Calculated properties

Q: What does SevenNet-0 (machine-learned potential) give for Ba2 Nb1 O6 Tl1 in I4/m, no. 87 (remark: without LO-TO splitting)?
A: The highest zone-center phonon is 702 cm-1.